Computed values

Within r2SCAN + Boltzmann transport with a constant relaxation time, A15 Nb3Al (r2SCAN lattice parameters and atomic positions) (remark: this method missed its lab check on Hall coefficients for a constant mean free path; the lattice has imaginary phonons at 295 K in one or more functionals) is found to have an initial slope dρ_H/dB of the ordinary Hall resistivity at 295 K (negative if electron-like) of -1.13 ×10⁻¹⁰ m³/C.
Within HSE06-D3(BJ)//r2SCAN+rVV10 with a ωB97M-V cluster correction, the etch step (*Si)Si(OH)3 + H2O(g) + H2O(g) → *SiH + H2O(g) + Si(OH)4(g) (H2O breaking the last Si-Si back bond, with a second H2O as the proton's relay; once the site has reacted with 2 H2O) on Si(111) surface with each topmost Si atom bonded to one H atom (1.15 nm² supercell) (remark: not checked against measurements; may include the relief of strain in an etched pit) is found to have a net energy change from isolated reactants to isolated products of -1.44 eV, a reaction energy ΔEr (free reactants to adsorbed products, desorption excluded) of -2.24 eV and a desorption energy E_des of both gas-phase products of 0.80 eV.
Within a collision-limit estimate on CCSD(T)//PBE0-D3(BJ) with Lindemann falloff, the gas-phase reaction NiO → Ni + O (remark: not checked against measurements; a large T1 diagnostic; the program warned about an electronic state; a ground state's spin is unsure) is found to have a lg(k_upper / s⁻¹) at 300 °C, 100 Pa of N2 of -25.7.
The initial uptake of (cyclopentadienyl)tris(dimethylamido)hafnium with no inhibitor on bare Cu(111) vs. a-HfO2 (6.7 OH/nm²) (precursor pressure of 10 Pa) was studied in transition-state theory on rev-vdW-DF2//r2SCAN+rVV10 (no better than guessing on published processes) (remark: this method missed its lab check on sticking probabilities; first steps on ideal surfaces, not a film's selectivity; one patch of a glass that a learned potential made; this approach missed its lab check on selectivity; uptake on Cu(111) may be too high), where its log10 uptake rate on Cu(111) minus log10 uptake rate on HfO2 at 150 °C equals -1.6, its log10 uptake rate on Cu(111) minus log10 uptake rate on HfO2 at 250 °C equals -2.5 and its log10 uptake rate on Cu(111) minus log10 uptake rate on HfO2 at 350 °C equals -2.8.
A Zn atom (bonded to 4 O; 3.47 Å from the defect) at an O vacancy holding one H (charge -1; as H on metal; the missing O was bonded to 1 In, 1 Ga and 1 Zn; nearest metals In at 1.5 Å, Ga at 1.7 Å, Zn at 1.9 Å, Zn at 3.4 Å and Zn at 3.4 Å) in underdense amorphous InGaZnO4 of density 5.24 g/cm³ was studied in r²SCAN (remark: not checked against measurements; a learned potential made the glass; metals trap two of the electrons, and in HSE06 such forms are almost never as stable as charge +1; without the cell's charged background, about 0.2 eV higher per unit of positive charge; with the core hole its sign may differ), where its Zn 1s binding energy shift without final-state effects, relative to the Zn average in the defect-free film equals 0.05 eV and its change in the atom's initial-state Zn 1s binding energy on introducing the defect equals -0.12 eV.
Within one-shot HSE06 on r2SCAN+rVV10 orbitals and geometries, a β-Ga2O3 film (C2/m phase, (100) orientation, free-standing, 6 cation layers) (indexed with a = 12.2 Å, b = 3.0 Å, c = 5.8 Å, (2×1) slab, each surface with 4 adsorbed H2O per 35 Å²) (remark: not checked against measurements) is found to have an energy relative to the bulk β (C2/m) phase and free H2O at 0 K of -87.3 meV per cation.
the conversion of adsorbed cyclopentadiene to surface-bound cyclopentadienyl and atomic hydrogen on the Al/Ni-terminated (110) face of NiAl was studied in RPBE//rev-vdW-DF2, where its apparent activation barrier, referenced to the gas-phase reactant equals 0.99 eV.
Within r2SCAN+rVV10, the reaction ZrBr* + 3 F* → Zr vacancy + ZrF3Br(g) at a top Zr atom (originally bonded to already come out onto the surface, 6.4 Å from its site, and has 6 F) on fluorinated monoclinic ZrO2(-111), with 18.0 F per nm² (in a rebuilt form of the surface, 1.33 nm² cell) (remark: not checked against measurements; a state may be metastable; the surface has many rebuilt forms, and lower ones may exist; the surface is metastable, as it has a lower form) is found to have a desorption energy of the volatile etch product of 2.50 eV.
Within HSE, a Mo-for-Mg substitution (Mo_Mg) in rutile MgF2 (remark: less sure for a partly filled d or f shell; the host's gap may be too narrow) is found to have a (+/2+) defect level above the top of the valence band of 2.69 eV, a (+/2+) defect level below the bottom of the conduction band of 6.78 eV, a (0/+) defect level above the top of the valence band of 7.13 eV and a (0/+) defect level below the bottom of the conduction band of 2.34 eV.
a-Ga-Zn-O (Ga:Zn = 1:5) containing an H_i defect (150-atom supercell, sample 6, EF at the CBM, referenced to ½H2) was studied in HISS (remark: a learned potential made the glass; the activation energy is too high, to judge by measurements), where its E_f + Em (lowest formation energy, long-range migration barrier), q = +1 equals 0.82 eV.
An In atom (bonded to 5 O; 3.75 Å from the defect) at an O vacancy holding one H (charge +1; as H on metal; the missing O was bonded to 4 Zn; nearest metals Zn at 2.1 Å, Zn at 2.3 Å, Zn at 2.4 Å, Zn at 2.6 Å and Zn at 3.3 Å) in In-Ga-Zn oxide (amorphous, 1:1:4 metal atomic ratio) was studied in r²SCAN (remark: such values missed their lab check, which had only other elements; a learned potential made the glass; includes a lasting rearrangement of the glass), where its indium-115 quadrupolar coupling C_Q equals -213 MHz and its EFG tensor asymmetry equals 0.79.
Within rev-vdW-DF2, the Ir(C2H4)/Ir(111) adsorption system is found to have a net charge of the adsorbed species by Bader analysis of 0.10 e, a ΔWF on adsorption, 1.03 nm² per adsorbate of -0.76 eV and an upper end of the adsorbate's harmonic vibrational spectrum of 3102 1/cm.
Within ωB97X-D3(BJ), gaseous Ta(NEt)F3⁻ (doublet, anion of: (ethylimido)trifluorotantalum) is found to have a minimum F atomic spin population (Hirshfeld) of 0.03 and a highest Hirshfeld spin population among the fluorine atoms of 0.04.
An O atom (bonded to 2 In and 2 Ga; 3.91 Å from the defect) at an O vacancy holding one H (charge -1; as H on metal; the missing O was bonded to 1 In, 1 Ga and 1 Zn; nearest metals Zn at 1.5 Å, Ga at 1.6 Å, In at 2.4 Å, Ga at 3.1 Å and Zn at 3.3 Å) in In-Ga-Zn oxide (amorphous, 1:3:2 metal atomic ratio) was studied in LAK on r2SCAN geometries (remark: such values missed their lab check; a learned potential made the glass; the structure isn't a minimum in HSE06; metals trap two of the electrons, and in HSE06 such forms are almost never as stable as charge +1), where its oxygen-17 quadrupolar coupling C_Q equals 3.50 MHz.
the gas-phase reaction SiHMe3 + H2O → SiMe3(OH) + H2 was studied in transition-state theory on PBE0-D3(BJ) (remark: not checked against measurements; the barrier from the reactants' complex may be much higher), where its log10 of the pseudo-first-order rate constant in s⁻¹ at 100 Pa of co-reactant and 200 °C equals -13.6, its log10 of the pseudo-first-order rate constant in s⁻¹ at 100 Pa of co-reactant and 300 °C equals -10.7 and its log10 of the pseudo-first-order rate constant in s⁻¹ at 100 Pa of co-reactant and 400 °C equals -8.7.
Within r2SCAN + Landauer transport, the hcp Ru(0001) / 4 atomic planes of bcc Ta(110) / hcp Ru(0001) junction (stack listed bottom to top, 11:9:11 surface unit cells, maximum strain 0.1%, twist between close-packed rows of successive crystals 5° then 5°) (remark: this method missed its lab check on sharp joins of pure metals; an idealized interface) is found to have a resistance–area product (RA) of 1.32 fΩ m², a mean reflection coefficient for electrons of 69.0 % and a Landauer G/A of 0.5233 ×10¹⁵ S/m².
Within LAK + Boltzmann transport, face-centred cubic aluminum with a clean, flat (111) surface (primitive in-plane cell) (remark: the same calculation in r2SCAN missed its lab check) is found to have a 1 - p (0 for a specular surface) of 0.486, an excess resistivity × film thickness per surface, thick-film limit of 4.69 μΩ cm nm, a pre-relaxation diffuseness 1 - p of electron scattering (0 if perfectly specular) of 0.485 and a surface-scattering contribution to the resistivity–thickness product per surface, thick-film limit, for fully diffuse scattering (p = 0) of 9.67 μΩ cm nm.
Within scalar-relativistic ωB97M-V, a pair of neutral Mo and Sn atoms in vacuum (lowest state found, impact parameter b = 0, vs. Ecm) (remark: not checked against measurements) is found to have an apsis of the collision at 1 eV of 2.089 Å, an apsis of the collision at 3 eV of 1.963 Å, an apsis of the collision at 10 eV of 1.754 Å, an apsis of the collision at 30 eV of 1.513 Å, an apsis of the collision at 100 eV of 1.211 Å and an apsis of the collision at 300 eV of 0.945 Å.
Within GGA-PBEsol, the jump of one host La atom into a neighboring La vacancy in LaSi2 (No. 141) (jump distance 4.07 Å, fractional displacement (0, -0.5, 0.25)) (remark: not checked against measurements) is found to have an activation barrier for the jump of 3.50 eV.
Mg on Nb's site in Al3Nb (I4/mmm) (D022 structure) was studied in r2SCAN + defect scattering theory (remark: not checked against measurements; only the initial slope, as a whole at.% may add far less; may not be converged with the cell's size), where its average residual resistivity per at.% over crystal directions, dilute limit equals 145 μΩ cm per at.%, its a-axis residual resistivity per atomic percent in the dilute limit equals 166 μΩ cm per at.% and its c-axis residual resistivity per atomic percent in the dilute limit equals 104 μΩ cm per at.%.
Within harmonic transition-state theory on RPBE//rev-vdW-DF2, the reaction Pt(CH3)(Cp)* → Pt(CH3)* + (Cp)* on Si-terminated PtSi(011) (axes b < a < c) is found to have a base-10 logarithm of the per-site reverse rate constant in s⁻¹ at 300 °C and unit coverages of 4.7.
Within r2SCAN-D4/SMD//B3LYP-D4 with 12 explicit outer waters, the dissociation of [Zn(HO2)(H2O)5]⁺ into [Zn(HO2)(OH)(H2O)3], H2O and H⁺ in water (ligand, in any protonation state: peroxide) (remark: the same calculation in ωB97M-V/SMD missed its lab check; the method's mean absolute error on like measurements is 2.6 log units) is found to have a pKa (25 °C) of 7.1.
Al in place of one Ni atom 0.7 Å below the Ni-terminated δ-Ni2Si(100) surface (axes b < a < c, Al relaxes off the site) was studied in RPBE on rescaled rev-vdW-DF2 geometries (remark: the same calculation in rev-vdW-DF2 missed its lab check on pure metals; the clean slab may be magnetic), where its substitution energy ΔE_sub (Al source: solid Al, Ni sink: bulk ferromagnetic Ni) equals 0.22 eV.
H2 on Al/Sc-terminated Al3Sc(111) was studied in rev-vdW-DF2 (remark: this method missed its lab check on binding energies), where its ΔG_ads (harmonic approximation, 200 °C, 10 Pa) equals 0.66 eV, its ΔG_ads (harmonic approximation, 300 °C, 10 Pa) equals 0.84 eV and its ΔG_ads (harmonic approximation, 400 °C, 10 Pa) equals 1.02 eV.